Computed values

Q: What does HSE06 give for orthorhombic PbAl2O4 (lead aluminate) (space group Ama2)?
A: The static dielectric constant ε0 is 15.8.

Task: estimate the r²SCAN+U, with HSE06's ε∞ result for tetragonal Mn2TiO4 (manganese orthotitanate) (space group P4_322).
Answer: static dielectric constant ε0 19.1